compound, space group, system, functional, result
Ca3SbBr3, Pm-3m, -, HSEsol, strong-absorption edge at α = 10 × 10⁴ cm⁻¹ 2.819 eV; optical reflectance for 589 nm light 16.29 %; n(589 nm) 2.353; optical extinction coefficient at a wavelength of 589 nm 0.000; n(193 nm) 1.675; optical extinction coefficient at a wavelength of 193 nm 0.906
Ge2Te3S, C2, -, PBEsol, compression modulus 20 GPa
CoCuIn3, P3m1, -, SevenNet-0 (machine-learned potential), compression modulus 93 GPa
HfRuPdGa, I-4m2, "(100) face, 4.2 Å thick layer", PBEsol, electron work function 4.10 eV
Ru3Rh3Co2, R-3m, "(11-20) surface, 6.6 Å film", SevenNet-l3i5 (machine-learned potential), surface formation energy 2.47 J/m2
YRh2Sn, P63/mmc, "neutral point defect V_{Sn}, cell size N_atoms = 32", r²SCAN, mean density of states in a window of roughly ±0.4 eV centred on E_F 0.703 states/eV per atom
VSnS2Se2, Pm, -, HSE03, largest single-site spin moment (m_max) 1.595 μB
SrCaZnP2, Cmc21, "(010) face, 8.0 Å thick layer", LDA, ionization potential 2.80 eV